Compound & Space group & Functional & Remark & Lattice thermal conductivity along the a axis at 300 K from the Boltzmann transport equation with r2SCAN [W m-1 K-1] & κ$_{ph}$(300 K) parallel to b from the Peierls–Boltzmann equation at the r²SCAN level [W m-1 K-1] & κ$_{L}$,c(300 K) from DFT (r2SCAN) + phonon BTE [W m-1 K-1] & Isotropic average of the lattice thermal conductivity tensor at 300 K without isotopic disorder (phonon Boltzmann equation, r2SCAN meta-GGA) [W m-1 K-1] & r2SCAN Boltzmann-transport lattice thermal conductivity κ$_{l}$ along the best-conducting direction at 300 K [W m-1 K-1] \\
\hline
Ni$_{3}$In$_{7}$ & Im$\bar{3}$m & DFT (r2SCAN) & without scattering by electrons; metallic, and in good metals electrons carry most of the heat; the lattice part leaves out scattering by electrons, so may be too high & 1.75 & 1.75 & 1.75 & 1.76 & 1.75 \\